Sc5Pt9Si7 (space group P-6), (10-10) surface | DFT (r2SCAN) | surface energy 1.81 J/m²